{"formula": "Mg2CdZnO4", "sg": "P3m1", "case": "(11-20) surface plane, 6.7-Å-thick slab", "xc": "GGA-PBE", "mean nearest-neighbor separation [angstrom]": 1.959, "distance between the top and bottom atomic planes of the slab [angstrom]": 5.620, "shortest nearest-neighbor distance [angstrom]": 1.883}